Crystal & Symmetry & System & Theory & Remark & Defect formation energy [eV] \\
\hline
Cr$_5$B$_2$P & I4/mcm, No. 140 & neutral vacant Cr site, 16l site at (0.17, 0.67, 0.14), under Cr-rich conditions & r2SCAN meta-GGA & - & 1.52 \\
Zn$_9$Ga$_2$Al & P4/mmm, No. 123 & neutral vacant Ga site, Ga-rich conditions & r2SCAN meta-GGA & ends as Zn on Ga's site beside a vacancy of Zn & 0.19 \\
corundum-type Mg$_4$Nb$_2$O$_9$ & - & neutral vacant Mg site, Wyckoff position 4d (1/3, 2/3, 0.31), Mg-rich conditions & r2SCAN meta-GGA & - & 9.01 \\
β-TaON & P2$_1$/c, No. 14 & neutral vacant O site, O-rich conditions & r2SCAN meta-GGA & - & 5.87 \\
LuMn4Al8 & I4/mmm & neutral Lu vacancy, Lu-rich & r2SCAN meta-GGA & - & 3.70 \\
RuN$_2$ & Pnnm, No. 58 & neutral vacant N site, N-rich conditions & r2SCAN meta-GGA & - & 1.21 \\
orthorhombic Sb2Se3 & Pnma & neutral Se vacancy, site 4c at 0.05 0.25 0.63, Se-rich & r2SCAN+rVV10 & - & 1.67 \\
Nd$_2$BC & C2/m, No. 12 & neutral vacant Nd site, 4i, frac. coords. 0.06 0 0.36, μ_Nd at the Nd-rich limit & r2SCAN+rVV10 & - & 3.21 \\
ScRuP & P$\bar{6}$2m, No. 189 & neutral vacant Sc site, Sc-rich conditions & r2SCAN meta-GGA & - & 3.42 \\
MgSO$_4$ & Cmcm, No. 63 & neutral vacant O site, 8f (0, 0.25, 0.06), under oxygen-rich growth conditions & r2SCAN meta-GGA & - & 2.96 \\
ZnTa$_2$O$_6$ & Pbcn, No. 60 & neutral vacant O site, 8d (0.22, 0.46, 0.57), O-rich chemical potentials & r2SCAN meta-GGA & - & 5.36 \\
orthorhombic LiBH$_4$ & - & neutral vacant H site, 8d (0.21, 0.03, 0.42), H-rich chemical potentials & r2SCAN meta-GGA & - & 1.89 \\
HfTi3N4 & Pm-3m & neutral Hf vacancy, Hf-rich & r2SCAN meta-GGA & - & 3.12 \\
YZnSn2 & P4/nmm & neutral Sn vacancy, site 2c at 0.25 0.25 0.82, Sn-rich & r2SCAN meta-GGA & - & 1.04 \\
ZrAl8C7 & R-3m & neutral Al vacancy, site 6c at 0 0 0.18, Al-rich & r2SCAN meta-GGA & - & 4.50 \\
B82-Zr2Al & P63/mmc & neutral Zr vacancy, site 2a at 0 0 0, Zr-rich & r2SCAN meta-GGA & - & 2.20 \\